Computed values

Within rev-vdW-DF2, CHOH on EtCp-precovered Ir(111) (1.2 EtCp/nm²) (A = 1.61 nm²) is found to have a d_min(C–Ir), adsorbate C to surface Ir of 1.90 Å, a C–H bond distance in the adsorbate of 1.10 Å, a C–O bond distance in the adsorbate of 1.32 Å and an O–H bond distance in the adsorbate of 1.00 Å.